Simulation summary

Within r2SCAN+rVV10//rev-vdW-DF2, the reaction CH3OH* → CH3O* + H* on Ru(10-15) precovered with 0.6 cymene per nm² (1.69 nm² cell, cymene: p-cymene) (remark: the same calculation in rev-vdW-DF2 missed its lab check on clean surfaces' barriers; the search may have missed a lower arrangement of the layer; the clean surface's cell may differ in width) is found to have a ΔΔE_TS (covered − clean, each vs. gas phase) of 0.26 eV.